Crystal; Space group; Theory; Remark; Result; measured
ScCrF5; P2_1/m; r2SCAN+U+rVV10; -; cell volume per atom 14.6 Å^3/atom; -
InAl2Sb3; Imm2; r2SCAN+rVV10; -; magnetization M 0.00 μ_B/atom; -
K2ZrF6; C2/c; GGA-PBE; -; enthalpy of formation -3.39 eV per atom; -
ordered Cd0.5Zn0.5Cl2; Pmn2_1; r2SCAN+rVV10; -; cell volume per atom 23.8 Å^3/atom; -
Cs5Rb3Sn4Cl16; Pmc21; r2SCAN+rVV10; -; "ρ_calc 3.18 g cm⁻³; signed distance to the hull of all other phases (positive above) 43 meV/atom; cohesion energy 3.32 eV per atom"; -
CrVO3; R3c; GGA-PBE; -; "max. atomic moment 2.48 μB; saturation magnetisation μ_0M_s 1.15 T"; -
HfIrBe; P-62m; r²SCAN; -; cell volume per atom 14.1 Å^3/atom; -
Pr2Co3Si5; Ibam; GGA-PBE; -; "ρ_calc 6.26 g cm⁻³; signed distance to the hull of all other phases (positive above) 12 meV/atom; DOS at the Fermi level 0.58 per eV per atom"; -
Li2Mg4GeAs2; P-3m1; r²SCAN; -; magnetization M 0.00 μ_B/atom; -
LiAlSeCl2; Cc; r2SCAN+rVV10; -; cell volume per atom 24.0 Å^3/atom; -
ClF2; P-1; diffusion Monte Carlo on cohesion (with LDA's fixed nodes); -; E_coh (DMC) 1.42 eV per atom; -
LiAlP2; C222_1; r2SCANh; -; magnetization M 0.00 μ_B/atom; -
Cs2KAs; P4/nmm; HSE; -; theoretical direct band gap 1.64 eV; -
Sm4Fe3GeO12; P1; HSE; -; cell volume per atom 13.6 Å^3/atom; -
Cs3BiCl6; I4/m; HSE; -; theoretical band gap Eg 5.04 eV; -
Ni3Al2F15; Cm; r2SCAN+U; -; cell volume per atom 11.9 Å^3/atom; -
YMg3As3; R3m; r2SCAN+rVV10; -; cell volume per atom 23.8 Å^3/atom; -
Ta3BN; Pnma; PBEsol, fully quasi-harmonic; -; full-QHA αV/3 at 300 K (PBEsol) 5.3 10⁻⁶/K; -
Ta5Te4S4; F-43m; GGA-PBE; -; "max. atomic moment 0.67 μB; saturation magnetisation μ_0M_s 0.10 T; Fermi-level spin polarization magnitude 96 %; FM stabilisation energy against the most favourable competing order 11 meV per magnetic atom"; -
Ag2ZnMnO4; P2/m; r²SCAN; -; cell volume per atom 12.0 Å^3/atom; -
Ag2RuO2(AsO4); P-1; GGA-PBEsol; -; enthalpy of formation -0.73 eV per atom; -
NaMn3Ge4O12; Im-3; r²SCAN; the magnetic order is undecided; magnetization M 0.23 μ_B/atom; -
vacancy-ordered double perovskite Rb2SnBr6; -; rev-vdW-DF2; -; magnetization M 0.00 μ_B/atom; -
GdPd; Pm-3m; r²SCAN; -; enthalpy of formation -0.80 eV per atom; GdPd (Cmcm): formation enthalpy = -165 kJ/mol (298 K, high temperature calorimetry)